First-principles data

Crystal & Space group & Theory & Remark & Formation enthalpy [eV atom⁻¹] \\
\hline
intermetallic Ta5Rh4Co & P4/mmm & hybrid DFT (HSE06) & doubtful: it includes the strain energy of another functional's geometry & -0.45 \\
intermetallic Y5Pt4 & C2/m & MACE-MPA-0 (machine-learned potential) & - & -1.12 \\
MoS4Se2V2 & P3m1 & WC & doubtful: it includes the strain energy of another functional's geometry & -0.86 \\
NaO8P3 & C2/m & TPSS & - & -2.04 \\